{"compound": "InAlScYN4", "space_group": "Pmm2", "method": "PBE", "remark": "doubtful: the cell and its end members may not have kept one structure", "energy of mixing from YScIn2N4 and YScAl2N4 in the Pmm2 structure [meV/atom]": 85.54}
{"compound": "Co2MoTiSi2", "space_group": "Pmc2_1", "method": "PET-OMat-S (machine-learned potential)", "energy of formation [eV per atom]": -0.69}
{"compound": "In2Sc2YN5", "space_group": "C2/m", "system": "(100) surface plane, 18.7 Å film", "method": "PBE", "remark": "doubtful: it includes the strain energy of another functional's geometry", "surface energy [J/m²]": 2.07}
{"compound": "NbTaHfSrO8", "space_group": "Cm", "method": "PBE", "remark": "doubtful: it includes the strain energy of another functional's geometry", "energy of formation [eV per atom]": -3.03}
{"compound": "HfTi2NbN4", "space_group": "P3m1", "system": "Zr substituting for Ti (site 1 of 2), 1 in 8", "method": "PBE", "substitution energy [eV]": 0.03}
{"compound": "GaBP2", "space_group": "R3m", "system": "(11-20) surface, 7.1 Å film", "method": "HSE06@PBE", "ionization potential [eV]": 5.78}
{"compound": "In4GaP5", "space_group": "R3m", "system": "(11-20) surface, 6.1 Å film", "method": "PBE", "calculated band gap [eV]": 0.70, "experimental value": "bulk Ga0.2In0.8P (alloy, F-43m): band gap = 1.54 eV (single crystal, 300 K, direct, absorption)"}
{"compound": "germanium-III", "system": "neutral interstitial Cu atom, 24-atom cell, from the pure elements", "method": "PBE", "defect formation energy [eV]": 0.75}
{"compound": "boron nitride (BN)", "space_group": "F-43m", "system": "(110) surface plane, 6.4 Å film", "method": "PBE", "electron affinity [eV]": 4.30, "experimental value": "BN (cubic, F-43m): electron affinity = -0.3 eV"}
{"compound": "In2SeS", "space_group": "P-3m1", "system": "two-dimensional crystal, 1 layer", "method": "PBE", "calculated smallest direct gap [eV]": 1.773}
{"compound": "ordered chalcopyrite zinc tin phosphide", "system": "Sb-for-Sn substitution, 1 in 8", "method": "r2SCAN", "substitution energy [eV]": 1.44}
{"compound": "MAX-phase GaTa2C", "system": "(10-10) surface plane, 8.0 Å film", "method": "PBEsol", "surface energy [J/m²]": 3.09}
{"compound": "Hf3ZrN4", "space_group": "C2/m", "method": "PBEsol", "lowest optical phonon at the zone centre (negative if imaginary) [cm⁻¹]": 123.1}
{"compound": "KRb2AsCl5F", "space_group": "I4mm", "method": "SCAN", "remark": "doubtful: it includes the strain energy of another functional's geometry", "energy of mixing from Rb2KAsF6 and Rb2KAsCl6 in the Fm-3m structure [meV/atom]": -4.892}
{"compound": "SnSi5", "space_group": "Imm2", "method": "r2SCAN", "lattice constant a [Å]": 3.968, "lattice constant b [Å]": 11.91, "lattice constant c [Å]": 5.635, "density [g/cm³]": 3.233, "mean distance to the nearest neighbour [Å]": 2.387, "shortest distance between two atoms other than H [Å]": 2.352}
{"compound": "cubic cadmium telluride", "system": "neutral vacancy on the Cd sublattice, 32-atom cell, Cd-rich", "method": "LDA", "remark": "doubtful", "defect formation energy [eV]": 2.14}
{"compound": "MgTaNbO6", "space_group": "P-421m", "system": "neutral Nb-on-Ta antisite, 36-atom cell", "method": "PBEsol", "calculated widest gap near the Fermi level [eV]": 2.373, "calculated gap between filled and empty levels [eV]": 2.373}
{"compound": "NiAs-type SnCu", "space_group": "P63/mmc", "system": "(10-10) surface, 10.6 Å film", "method": "PBE+D3(BJ)", "remark": "doubtful: it includes the strain energy of another functional's geometry", "surface energy [J/m²]": 1.30}
{"compound": "TaZrB2", "space_group": "R-3m", "system": "(10-10) surface plane, 3.9 Å film", "method": "PBE", "mean distance to the nearest neighbour [Å]": 2.181, "distance between the film's outermost nuclei [Å]": 2.491, "shortest distance between two atoms [Å]": 1.913}
{"compound": "A15 GaNb3", "space_group": "Pm-3n", "system": "neutral vacancy on the Nb sublattice, 32-atom cell, Nb-rich", "method": "PBEsol", "defect formation energy [eV]": 2.00}
{"compound": "SnGa4Ba", "space_group": "P3m1", "method": "rVV10", "remark": "doubtful: it includes the strain energy of another functional's geometry", "energy of formation [eV per atom]": -0.27}
{"compound": "tetragonal BaTiO3", "space_group": "P4mm", "system": "neutral Ba vacancy, 30-atom cell", "method": "PBE", "remark": "doubtful: the moment doesn't fit the electron count, so bands are partly filled on this k-mesh", "net spin moment of the cell [μB]": 0.541, "largest spin moment on one atom [μB]": 0.053}
{"compound": "Al4RuNi3", "space_group": "Im-3m", "method": "PBEsol", "volume [Å³ per atom]": 12.1}
{"compound": "Ta2W2S3TeSe4", "space_group": "P3m1", "method": "MACE-MPA-0 (machine-learned potential)", "remark": "doubtful: it includes the strain energy of another functional's geometry", "energy of mixing from W2Ta2S3Se5 and W2Ta2S3Te5 in the P3m1 structure [meV/atom]": 12.40}
{"compound": "Ge2Sb2Se2TeS2", "space_group": "Cm", "method": "r2SCAN", "remark": "doubtful: it includes the strain energy of another functional's geometry", "energy of formation [eV per atom]": -0.14}
{"compound": "zinc-blende CdS", "space_group": "F-43m", "system": "(110) surface, 6.2 Å film", "method": "LDA", "remark": "doubtful: it includes the strain energy of another functional's geometry", "surface energy [J/m²]": 0.56}
{"compound": "Ge3CSi12", "space_group": "I-4m2", "method": "PBEsol", "volume [Å³ per atom]": 19.1}
{"compound": "Pd2Rh", "system": "(0001)-oriented film, about 14 Å thick ({111} on the underlying cubic axes), with Cu for the outermost Pd", "method": "PBE", "work function [eV]": 4.62}
{"compound": "Al2InSb3", "space_group": "P3m1", "system": "(11-20) surface plane, 6.7 Å film", "method": "PBEsol", "electron affinity [eV]": 4.82}
{"compound": "Y2Ni2Ge", "space_group": "Immm", "system": "(100) surface, 4.1 Å film", "method": "PBEsol", "surface energy [J/m²]": 1.46}
{"compound": "trigonal lithium niobate", "method": "r2SCAN", "shear modulus (Hill average) [GPa]": 66.91, "Young's modulus (Hill average) [GPa]": 168.6, "elastic constant C11 [GPa]": 206.9, "elastic constant C12 [GPa]": 62.28, "elastic constant C13 [GPa]": 69.03, "elastic constant C33 [GPa]": 240.9, "experimental value": "shear modulus = 68 GPa, Young's modulus = 170 GPa, C11 = 203 GPa (single crystal), C12 = 53 GPa (single crystal, constant field), C13 = 75 GPa (single crystal, constant field), C33 = 245 GPa (single crystal, constant field)"}
{"compound": "PtK2C2", "space_group": "P-3m1", "system": "(11-20) surface plane, 5.1 Å film", "method": "LDA", "ionization potential [eV]": 1.27}